DFT results

When the reaction Ru(tmm)(CO)3 → Ru(tmm)(CO)2* + CO* (Ru(tmm)(CO)3 = tricarbonyl(trimethylenemethane)ruthenium) at a full inhibitor layer of diethyl disulfide (bound by Et2S2 → 2 C2H5S*; 2.5 per nm²) on bare Ru(0001) (1.57 nm² cell, gas at 10 Pa) is calculated with transition-state theory on rev-vdW-DF2//r2SCAN+rVV10 (remark: not checked against measurements; from a constrained structure, not a true saddle; the inhibitors move aside, over an unknown barrier; the top may be a constrained point on the way into the layer; with estimated vibrations), the Arrhenius activation energy for reaction from the adsorbed state (250 °C) is 1.01 eV, the log k (base 10, k in s⁻¹) for the surface reaction from the adsorbed state at 250 °C is 2.7, the decadic logarithm of the reverse reaction rate constant, k in s⁻¹, at 250 °C is -1.7 and the log10 of the forward turnover frequency in s⁻¹ at 250 °C, neglecting the reverse reaction is -8.4.